Calculations on IrPdNi₂Ge₂ [P4mm] with r2SCAN meta-GGA yield a resistivity at 300 K of 36 μΩ cm. Calculations on Ga₂Al₂N₃P [P3m1] (uniaxial strain ∥ [1-100]: +2.4%, transverse dimensions constant) with GGA-PBEsol (remark: doubtful) yield a resistivity at 300 K of 32 μΩ cm. With GGA-PBEsol, we obtain for Zr2CuZn6 [P6/mmm] (on the lattice of Zr2AgZn6) a resistivity at 300 K of 39 μΩ cm. Calculations on TiTaNb₂ [F-43m] (with the lattice vectors of TiTaW₂) with GGA-PBEsol (remark: doubtful) yield a resistivity at 300 K of 29 μΩ cm.